Simulation summary

Formula, Symmetry, System, Theory, Remark, Result
tetragonal BaSrTiRuO₆, P4mm, 1 + 1 superlattice, TPSS, doubtful, density of states N(E) averaged over approximately E_F ± 0.4 eV 0.327 states/eV per atom; maximum atom-resolved spin moment 0.574 μ_B
hexagonal MoSSe, P6₃mc, -, PBE+D3(BJ), -, lattice parameter a 3.212 Å; lattice parameter c 12.37 Å; crystallographic density D_x 6.221 g/cm^3; average nearest-neighbor distance ⟨d_NN⟩ 2.444 Å; average bond length from Se to its 3 closest atoms 2.525 Å
orthorhombic In₃GaAl₂Sb₃As₃, Pmm2, 1 + 1 superlattice, MACE-MPA-0 (machine-learned potential), -, average volume per atom 29.5 Å3/atom
monoclinic ordered TiSe₀.₅S₀.₅, P2₁/c, 2 + 2 superlattice, GGA-PBEsol, -, average volume per atom 15.7 Å3/atom
PtO2, -, "sheet, two layers, turned 180°, O over O", SevenNet-0+D3(BJ) (machine-learned potential), -, binding energy per unit area between the two layers 0.214 J/m^2
orthorhombic TaVNb₂As₂P₂, Pmm2, 1 + 1 superlattice, PW91, -, density of states N(E) averaged over approximately E_F ± 0.4 eV 0.317 states/eV per atom
hexagonal ordered NiSe₀.₅Te₀.₅, P6̄m2, -, r2SCAN meta-GGA, -, density of states N(E) averaged over approximately E_F ± 0.4 eV 0.664 states/eV per atom
PdFePtNi, Pmmm, -, GGA-PBE, -, formation energy per atom -0.14 eV per atom